crystal, symmetry, system, method, remark, surface energy [J/m²]
Sc2Re3Os, P63/mmc, (21-30) surface, r²SCAN, -, 2.75
Sn₄RhSm₄, "C2/m, no. 12", (101̄) facet, r²SCAN, -, 0.95
Mg₁₃GeTe₇Se₇, "R3, no. 146", (123̄8) facet, r²SCAN, -, 0.37
Pt₇Ni₂, "Immm, no. 71", (001) facet, r²SCAN, -, 1.73
SrLaMg2O3F3, Pmc21, (211) surface, r²SCAN, -, 1.04
Ga₂SiSe, "Pna2₁, no. 33", (210) facet, r²SCAN, may be polar, 0.67
CoFe₃, "P4/mmm, no. 123", (112) facet, r²SCAN, -, 2.78
La2MoO6, I41/acd, (112) surface, r²SCAN, -, 0.70